Computed values

Calculations on a 2D form of VS2 with r2SCAN meta-GGA (remark: doubtful: so small a gap may close between the k-points) yield a calculated band gap of 0.09 eV. With PBE+D3(BJ), we obtain for AlB7N8 in Cmm2 (-1.5% uniaxial strain along [100], other dimensions held) a mean distance to the nearest neighbour of 1.460 Å, a shortest distance from Al to its first shell of neighbours of 1.675 Å and a longest distance from Al to its first shell of neighbours of 1.691 Å. With GGA-PBE, we obtain for NiPtFe in P3m1 (under biaxial strain of -1% in the (0001) plane) a density of states within about 0.2 eV of the Fermi level of 0.855 states/eV per atom, a mean Fermi velocity of 4.084 10⁵ m/s, a spin polarisation near the Fermi level of -57.83 %, a largest spin moment on one atom of 2.807 μB, an energy relative to the unstrained cell of 3.399 meV/atom and a mean in-plane stress, positive in tension of -4.303 GPa. Calculations on orthorhombic TiNiSi in Pnma (+2% biaxial strain in the (001) plane) with DFT-LDA yield a density of states within about 0.4 eV of the Fermi level of 0.546 states/eV per atom, an energy relative to the unstrained cell of 10.87 meV/atom and a mean in-plane stress, positive in tension of 6.671 GPa. With PET-OMat-S (machine-learned potential), we obtain for Pd2TeSe3 in P21 (-1% axial strain in the [001] direction) a volume of 21.7 Å³/atom. With revPBE, we obtain for cubic perovskite ZrBaO3 (+2.4% [111] uniaxial strain, lateral dimensions fixed) an energy relative to the unstrained cell of 6.880 meV/atom and a uniaxial stress, positive in tension of 5.932 GPa. Calculations on HfZrS3Se in P3m1 with r2SCAN+rVV10 yield a hole mass (harmonic mean over directions) of 0.331 m_e, a shear modulus (Hill average) of 25.98 GPa, a Young's modulus (Hill average) of 63.43 GPa, an elastic constant C11 of 142.0 GPa and an elastic constant C12 of 28.44 GPa. With r2SCAN meta-GGA, we obtain for CuLi2F4 in P21/c (remark: doubtful) an electron effective mass of 6.42 m_e.